Relaxed structures from a DFT study of the etch step (*Si)GeF3 + HF(g) → *SiH + GeF4(g) (HF breaking the last Ge-Si back bond; once the site has reacted with 2 F2) on Si0.5Ge0.5(100)-(2×1), with one F on each dimer atom

They can include metastable forms, forms that only their symmetry keeps from distorting, and reference structures, such as a clean host or a free molecule. Many lattices were held, and may come from another functional. Learned potentials proposed many of the starting structures, and made any amorphous part.

A slab (13 F, 28 Ge, 17 H and 28 Si atoms), relaxed in r2SCAN+rVV10 with the first 32 atoms held:
86
Lattice="11.0667 0 0 0 11.0667 0 0 0 25" pbc="T T F"
H 3.6 0.84 6.01
H 9.12 0.84 6.01
H 4.7 1.92 6.02
H 10.26 1.95 6.04
H 0.81 3.58 6.04
H 6.37 3.6 6.02
H 1.93 4.68 6.03
H 7.48 4.72 6.05
H 9.13 6.33 6.04
H 3.58 6.37 6
H 4.72 7.49 6.04
H 10.24 7.5 6.04
H 0.83 9.1 6.05
H 6.34 9.12 6.04
H 1.93 10.23 6.02
H 7.47 10.22 6.02
Ge 2.77 0 6.96
Ge 8.3 0 6.96
Si 0 2.77 6.96
Ge 5.53 2.77 6.96
Ge 2.77 5.53 6.96
Si 8.3 5.53 6.96
Si 0 8.3 6.96
Si 5.53 8.3 6.96
Si 1.38 1.38 8.34
Ge 6.92 1.38 8.34
Si 4.15 4.15 8.34
Ge 9.68 4.15 8.34
Si 1.38 6.92 8.34
Si 6.92 6.92 8.34
Ge 4.15 9.68 8.34
Ge 9.68 9.68 8.34
Si 2.734 2.78 9.685
Si 0.045 5.519 9.698
Ge 5.539 5.54 9.728
Ge 2.754 8.281 9.747
Si 8.254 8.3 9.663
Si 5.526 11.053 9.717
Ge 0.01 0.04 9.769
Ge 8.333 2.746 9.794
Ge 9.618 6.883 10.976
Ge 4.081 1.327 11.066
Si 1.384 4.14 11.104
Si 6.929 4.163 11.079
Si 1.389 9.678 11.088
Ge 6.918 9.678 11.115
Si 9.738 1.411 11.224
Ge 4.186 6.954 11.226
Ge 5.53 2.766 12.384
Si 8.264 5.545 12.406
Ge 10.986 8.326 12.353
Si 2.715 10.973 12.502
Si 0.079 2.782 12.556
Ge 2.761 5.495 12.586
Si 5.605 8.336 12.62
Ge 8.335 11.058 12.579
Ge 1.154 6.868 13.83
Si 1.431 1.319 13.883
Ge 6.918 1.465 13.913
Ge 9.691 4.236 13.853
Si 6.965 6.863 13.892
Si 9.718 9.623 13.897
Si 4.268 9.826 13.892
Ge 4.243 4.128 13.951
F 1.785 8.315 14.772
Si 5.146 0.533 15.148
Ge 3.327 2.2 15.094
Ge 7.798 3.376 15.115
Si 6.054 5.105 15.15
Ge 8.792 7.789 15.142
Si 10.981 0.052 15.171
Si 10.499 6.022 15.212
F 3.674 6.677 15.277
F 9.933 1.129 15.72
Ge 3.851 8.376 15.732
F 5.534 8.247 16.225
F 0.551 10.401 16.423
F 5.619 0.124 16.609
F 5.747 5.395 16.681
F 10.911 5.589 16.685
F 2.843 2.637 16.754
F 8.191 3.042 16.782
F 8.398 8.256 16.771
F 3.001 8.466 17.203
F 2.986 0.159 17.258
H 2.87 1.063 17.477

A slab (13 F, 28 Ge, 17 H and 28 Si atoms), relaxed in r2SCAN+rVV10 with the first 32 atoms held:
86
Lattice="11.0667 0 0 0 11.0667 0 0 0 25" pbc="T T F"
H 3.6 0.84 6.01
H 9.12 0.84 6.01
H 4.7 1.92 6.02
H 10.26 1.95 6.04
H 0.81 3.58 6.04
H 6.37 3.6 6.02
H 1.93 4.68 6.03
H 7.48 4.72 6.05
H 9.13 6.33 6.04
H 3.58 6.37 6
H 4.72 7.49 6.04
H 10.24 7.5 6.04
H 0.83 9.1 6.05
H 6.34 9.12 6.04
H 1.93 10.23 6.02
H 7.47 10.22 6.02
Ge 2.77 0 6.96
Ge 8.3 0 6.96
Si 0 2.77 6.96
Ge 5.53 2.77 6.96
Ge 2.77 5.53 6.96
Si 8.3 5.53 6.96
Si 0 8.3 6.96
Si 5.53 8.3 6.96
Si 1.38 1.38 8.34
Ge 6.92 1.38 8.34
Si 4.15 4.15 8.34
Ge 9.68 4.15 8.34
Si 1.38 6.92 8.34
Si 6.92 6.92 8.34
Ge 4.15 9.68 8.34
Ge 9.68 9.68 8.34
Si 2.729 2.802 9.657
Si 0.047 5.531 9.705
Ge 5.535 5.527 9.728
Ge 2.747 8.278 9.744
Si 8.282 8.288 9.698
Si 5.54 11.053 9.714
Ge 11.059 0.037 9.766
Ge 8.324 2.743 9.791
Ge 4.116 1.402 11.002
Si 1.365 4.122 11.088
Si 6.936 4.164 11.086
Ge 9.71 6.925 11.06
Si 1.407 9.711 11.075
Ge 6.903 9.653 11.132
Si 9.705 1.392 11.225
Ge 4.153 6.915 11.217
Si 2.759 0.008 12.372
Ge 5.541 2.769 12.422
Si 8.279 5.55 12.388
Si 0.039 2.778 12.529
Ge 0.067 8.362 12.494
Ge 2.739 5.437 12.586
Si 5.537 8.312 12.604
Ge 8.32 11.029 12.608
Si 1.424 1.332 13.795
Ge 9.612 4.166 13.847
Si 6.938 6.845 13.839
Si 4.104 9.775 13.785
Ge 6.816 1.347 13.969
Ge 4.202 4.089 14.002
Ge 1.212 6.75 13.964
Si 9.73 9.625 13.953
H 3.095 9.033 14.569
Si 4.98 0.385 15.146
Ge 3.254 2.146 15.137
Ge 7.735 3.277 15.114
Si 6.064 5.076 15.119
Ge 8.756 7.75 15.114
Si 0.023 0.029 15.162
Si 10.423 5.937 15.207
F 2.187 7.44 15.288
F 10.136 1.046 15.937
F 5.014 7.946 15.993
F 0.899 10.318 16.231
F 5.344 10.98 16.629
F 5.807 5.457 16.656
F 10.801 5.539 16.699
F 8.224 8.19 16.722
F 2.716 2.522 16.757
F 8.167 3.013 16.785
F 3.326 6.309 17.547
Ge 4.186 7.763 17.485
F 3.134 9.083 17.613
F 5.325 7.817 18.729

A slab (13 F, 28 Ge, 17 H and 28 Si atoms), relaxed in r2SCAN+rVV10 with the first 32 atoms held:
86
Lattice="11.0667 0 0 0 11.0667 0 0 0 25" pbc="T T F"
H 3.6 0.84 6.01
H 9.12 0.84 6.01
H 4.7 1.92 6.02
H 10.26 1.95 6.04
H 0.81 3.58 6.04
H 6.37 3.6 6.02
H 1.93 4.68 6.03
H 7.48 4.72 6.05
H 9.13 6.33 6.04
H 3.58 6.37 6
H 4.72 7.49 6.04
H 10.24 7.5 6.04
H 0.83 9.1 6.05
H 6.34 9.12 6.04
H 1.93 10.23 6.02
H 7.47 10.22 6.02
Ge 2.77 0 6.96
Ge 8.3 0 6.96
Si 0 2.77 6.96
Ge 5.53 2.77 6.96
Ge 2.77 5.53 6.96
Si 8.3 5.53 6.96
Si 0 8.3 6.96
Si 5.53 8.3 6.96
Si 1.38 1.38 8.34
Ge 6.92 1.38 8.34
Si 4.15 4.15 8.34
Ge 9.68 4.15 8.34
Si 1.38 6.92 8.34
Si 6.92 6.92 8.34
Ge 4.15 9.68 8.34
Ge 9.68 9.68 8.34
Si 2.735 2.781 9.687
Si 0.048 5.515 9.701
Ge 5.543 5.535 9.729
Ge 2.754 8.281 9.745
Si 8.26 8.297 9.661
Si 5.524 11.055 9.717
Ge 0.007 0.041 9.769
Ge 8.336 2.744 9.793
Ge 9.623 6.88 10.979
Ge 4.081 1.33 11.069
Si 1.384 4.136 11.112
Si 6.933 4.157 11.079
Si 1.39 9.681 11.085
Ge 6.926 9.682 11.102
Si 9.738 1.412 11.228
Ge 4.185 6.952 11.221
Ge 5.532 2.767 12.388
Si 8.267 5.539 12.405
Ge 10.989 8.33 12.353
Si 2.707 10.978 12.502
Si 0.084 2.77 12.568
Ge 2.768 5.494 12.589
Si 5.62 8.333 12.6
Ge 8.325 11.062 12.579
Ge 1.149 6.862 13.828
Si 1.433 1.309 13.909
Ge 6.902 1.453 13.927
Ge 9.69 4.226 13.856
Si 6.963 6.855 13.888
Si 9.709 9.624 13.889
Si 4.286 9.833 13.858
Ge 4.234 4.109 13.952
F 1.792 8.305 14.794
Ge 3.301 2.213 15.149
Ge 7.796 3.366 15.114
Si 6.05 5.09 15.142
Ge 8.788 7.787 15.132
Si 10.97 0.034 15.183
Si 5.118 0.537 15.173
Si 10.491 6.018 15.211
F 3.579 6.637 15.438
Ge 3.855 8.352 15.664
F 9.935 1.107 15.76
F 5.509 8.202 16.227
F 0.505 10.322 16.422
F 5.594 0.066 16.616
F 2.798 2.817 16.703
F 5.764 5.387 16.676
F 10.901 5.608 16.69
F 8.184 3.047 16.784
F 8.394 8.266 16.76
F 2.901 0.159 17.036
F 3.026 8.697 17.156
H 2.793 10.328 17.303

A slab (13 F, 28 Ge, 17 H and 28 Si atoms), relaxed in r2SCAN+rVV10 with the first 32 atoms held:
86
Lattice="11.0667 0 0 0 11.0667 0 0 0 25" pbc="T T F"
H 3.6 0.84 6.01
H 9.12 0.84 6.01
H 4.7 1.92 6.02
H 10.26 1.95 6.04
H 0.81 3.58 6.04
H 6.37 3.6 6.02
H 1.93 4.68 6.03
H 7.48 4.72 6.05
H 9.13 6.33 6.04
H 3.58 6.37 6
H 4.72 7.49 6.04
H 10.24 7.5 6.04
H 0.83 9.1 6.05
H 6.34 9.12 6.04
H 1.93 10.23 6.02
H 7.47 10.22 6.02
Ge 2.77 0 6.96
Ge 8.3 0 6.96
Si 0 2.77 6.96
Ge 5.53 2.77 6.96
Ge 2.77 5.53 6.96
Si 8.3 5.53 6.96
Si 0 8.3 6.96
Si 5.53 8.3 6.96
Si 1.38 1.38 8.34
Ge 6.92 1.38 8.34
Si 4.15 4.15 8.34
Ge 9.68 4.15 8.34
Si 1.38 6.92 8.34
Si 6.92 6.92 8.34
Ge 4.15 9.68 8.34
Ge 9.68 9.68 8.34
Si 2.734 2.785 9.69
Si 0.047 5.523 9.702
Ge 5.543 5.527 9.729
Ge 2.753 8.276 9.743
Si 8.261 8.297 9.663
Si 5.529 11.054 9.719
Ge 0.003 0.044 9.765
Ge 8.331 2.748 9.792
Ge 9.624 6.886 10.988
Ge 4.086 1.333 11.068
Si 1.388 4.153 11.113
Si 6.932 4.156 11.089
Si 1.383 9.678 11.071
Ge 6.932 9.679 11.11
Si 9.738 1.422 11.222
Ge 4.171 6.929 11.216
Ge 5.535 2.761 12.406
Si 8.267 5.541 12.414
Ge 10.993 8.337 12.36
Si 2.699 10.978 12.475
Si 0.074 2.8 12.553
Ge 2.758 5.492 12.627
Si 5.607 8.309 12.575
Ge 8.346 11.065 12.581
Si 4.267 9.799 13.811
Si 1.432 1.34 13.856
Ge 6.923 1.444 13.936
Ge 9.693 4.242 13.877
Ge 1.126 6.872 13.859
Si 6.95 6.861 13.881
Si 9.735 9.645 13.905
Ge 4.236 4.096 13.988
F 1.791 8.295 14.828
Si 5.113 0.492 15.103
Ge 3.315 2.151 15.128
Ge 7.802 3.362 15.128
Ge 8.763 7.82 15.113
Si 11.027 0.069 15.169
Si 6.064 5.093 15.153
Si 10.445 6.054 15.241
F 3.57 6.688 15.629
Ge 3.863 8.444 15.723
F 9.978 1.101 15.791
F 1.95 4.743 15.957
H 2.542 5.437 16.183
F 5.552 8.242 16.163
F 0.735 10.45 16.364
F 5.41 0.029 16.6
F 5.773 5.395 16.688
F 8.372 8.304 16.741
F 2.92 2.325 16.817
F 8.185 3.036 16.797
F 10.683 5.734 16.776
F 3.099 8.884 17.182

A slab (13 F, 28 Ge, 17 H and 28 Si atoms), relaxed in r2SCAN+rVV10 with the first 32 atoms held:
86
Lattice="11.0667 0 0 0 11.0667 0 0 0 25" pbc="T T F"
H 3.6 0.84 6.01
H 9.12 0.84 6.01
H 4.7 1.92 6.02
H 10.26 1.95 6.04
H 0.81 3.58 6.04
H 6.37 3.6 6.02
H 1.93 4.68 6.03
H 7.48 4.72 6.05
H 9.13 6.33 6.04
H 3.58 6.37 6
H 4.72 7.49 6.04
H 10.24 7.5 6.04
H 0.83 9.1 6.05
H 6.34 9.12 6.04
H 1.93 10.23 6.02
H 7.47 10.22 6.02
Ge 2.77 0 6.96
Ge 8.3 0 6.96
Si 0 2.77 6.96
Ge 5.53 2.77 6.96
Ge 2.77 5.53 6.96
Si 8.3 5.53 6.96
Si 0 8.3 6.96
Si 5.53 8.3 6.96
Si 1.38 1.38 8.34
Ge 6.92 1.38 8.34
Si 4.15 4.15 8.34
Ge 9.68 4.15 8.34
Si 1.38 6.92 8.34
Si 6.92 6.92 8.34
Ge 4.15 9.68 8.34
Ge 9.68 9.68 8.34
Si 2.737 2.764 9.646
Si 0.038 5.529 9.698
Ge 5.541 5.54 9.724
Si 8.26 8.305 9.69
Si 5.525 11.06 9.722
Ge 0.006 0.041 9.776
Ge 8.333 2.744 9.798
Ge 2.75 8.283 9.75
Si 1.335 4.05 11.027
Ge 9.686 6.942 11.029
Ge 4.098 1.377 11.052
Si 6.942 4.179 11.078
Si 1.415 9.709 11.1
Ge 6.887 9.674 11.14
Si 9.721 1.397 11.237
Ge 4.143 6.909 11.22
Ge 5.532 2.806 12.402
Si 8.287 5.573 12.383
Ge 2.72 5.334 12.462
Ge 0.027 8.368 12.468
Si 2.727 11.054 12.48
Si 0.052 2.776 12.572
Si 5.537 8.314 12.623
Ge 8.325 11.047 12.598
Ge 1.24 6.694 13.786
Si 6.974 6.888 13.843
Si 1.44 1.349 13.918
Ge 6.925 1.501 13.917
Ge 9.682 4.28 13.864
Si 4.263 9.895 13.856
Ge 4.194 4.126 13.976
Si 9.745 9.674 13.961
F 2.818 7.411 14.457
Si 5.154 0.567 15.144
Ge 7.759 3.44 15.117
Si 6.011 5.173 15.11
Ge 8.799 7.807 15.121
Si 10.865 0.242 15.22
Ge 3.319 2.202 15.185
Si 10.528 6.054 15.236
F 9.761 1.411 15.334
F 1.205 8.973 15.495
Ge 2.953 9.152 15.702
F 2.643 5.471 16.281
F 5.61 0.039 16.579
F 5.647 5.632 16.595
H 2.965 6.273 16.65
F 10.827 5.642 16.737
F 8.264 8.22 16.732
F 2.865 10.59 16.697
F 0.12 10.991 16.727
F 2.85 2.577 16.815
F 8.127 3.121 16.793
F 3.357 7.961 16.909

A slab (9 F, 27 Ge, 17 H and 28 Si atoms), relaxed in r2SCAN+rVV10 with the first 32 atoms held:
81
Lattice="11.0667 0 0 0 11.0667 0 0 0 25" pbc="T T F"
H 3.6 0.84 6.01
H 9.12 0.84 6.01
H 4.7 1.92 6.02
H 10.26 1.95 6.04
H 0.81 3.58 6.04
H 6.37 3.6 6.02
H 1.93 4.68 6.03
H 7.48 4.72 6.05
H 9.13 6.33 6.04
H 3.58 6.37 6
H 4.72 7.49 6.04
H 10.24 7.5 6.04
H 0.83 9.1 6.05
H 6.34 9.12 6.04
H 1.93 10.23 6.02
H 7.47 10.22 6.02
Ge 2.77 0 6.96
Ge 8.3 0 6.96
Si 0 2.77 6.96
Ge 5.53 2.77 6.96
Ge 2.77 5.53 6.96
Si 8.3 5.53 6.96
Si 0 8.3 6.96
Si 5.53 8.3 6.96
Si 1.38 1.38 8.34
Ge 6.92 1.38 8.34
Si 4.15 4.15 8.34
Ge 9.68 4.15 8.34
Si 1.38 6.92 8.34
Si 6.92 6.92 8.34
Ge 4.15 9.68 8.34
Ge 9.68 9.68 8.34
Si 2.73 2.792 9.66
Si 0.044 5.531 9.703
Ge 5.532 5.533 9.724
Ge 2.746 8.28 9.743
Si 8.282 8.29 9.698
Si 5.539 11.054 9.715
Ge 11.062 0.036 9.765
Ge 8.324 2.744 9.788
Ge 4.11 1.386 11.017
Si 1.361 4.118 11.078
Si 6.933 4.167 11.077
Ge 9.707 6.925 11.06
Si 1.406 9.709 11.077
Ge 6.908 9.662 11.132
Si 9.706 1.395 11.22
Ge 4.154 6.922 11.216
Ge 5.543 2.772 12.411
Si 8.274 5.548 12.385
Si 2.754 11.051 12.4
Si 0.033 2.782 12.526
Ge 0.064 8.362 12.491
Ge 2.73 5.437 12.564
Si 5.542 8.324 12.601
Ge 8.322 11.043 12.609
Si 1.419 1.338 13.796
Ge 9.604 4.169 13.849
Si 6.938 6.855 13.831
Si 4.127 9.772 13.821
Si 9.733 9.635 13.948
Ge 6.827 1.376 13.968
Ge 4.201 4.098 13.974
Ge 1.216 6.747 13.952
H 3.215 8.987 14.685
Si 4.995 0.421 15.141
Ge 3.255 2.165 15.119
Ge 7.72 3.312 15.128
Si 6.03 5.109 15.119
Ge 8.765 7.756 15.102
Si 0.035 0.024 15.165
Si 10.426 5.941 15.194
F 2.214 7.396 15.264
F 10.162 1.023 15.976
F 0.938 10.295 16.202
F 5.698 5.544 16.617
F 5.348 11.056 16.635
F 2.728 2.543 16.743
F 10.799 5.544 16.688
F 8.252 8.196 16.715
F 8.163 3.031 16.793
